Computed values

According to PBE, tetragonal MgGeSi2As4 (I-4) has a crystal density of 3.867 g/cm^3, a ⟨d_NN⟩ of 2.462 angstrom, a cell length a of 6.133 angstrom, a cell parameter along the c axis of 10.34 angstrom and an average of the 2 shortest interatomic distances from the As site of 2.395 angstrom.
According to PBE, ScSbTe3 (Cc) has a calculated smallest direct gap of 0.711 eV.
At the r2SCAN level, a 2D sheet of GaSe shows a lowest ω_opt(Γ) (< 0 if imaginary) of 57.54 cm-1.
At the HSE06@PBE level, orthorhombic InLiSe2 (under biaxial strain of -3% in the (010) plane) shows a calculated smallest direct gap of 2.549 eV. Measurements on unstrained InLiSe2 (Pna21) find a band gap of 2.83 eV (298 K).